Formula, Symmetry, Case, Method, Mean tensile surface stress (τ_11 + τ_22)/2 [N/m]
orthorhombic MgPtSi, Pnma, "(100) surface, outermost layer half a plane of Mg, subsurface half a plane of Mg and Pt", r2SCAN, 1.6
EuCl2, Pnma, "(001) surface, ending in Cl over Eu, Cl and Cl", r²SCAN+rVV10, 0.0
orthorhombic YbSb2S4, Pnma, "(101) surface, outermost layer S, subsurface Sb", r2SCAN, 0.0
YFe2Ge2, I4/mmm, "(103) surface, ending in Fe over Ge", r2SCAN, 0.7
orthorhombic Ba3SnO, Imma, "(121) surface, outermost layer 2 Ba, subsurface Ba2Sn2O2", r²SCAN+rVV10, 0.4
cubic Nb6MnRh, Pm-3, "(211) surface, outermost layer 2 Nb, subsurface Nb2MnRh", r2SCAN, 2.2
tetragonal TiTaO4, I4_1md, "(110) surface, outermost layer 2 O, subsurface TiTa", r²SCAN+U, 0.7
Ti2V3C4, C2/m, "(31-2) surface, ending in Ti2V3C4 over Ti2V3C4", r2SCAN, 3.6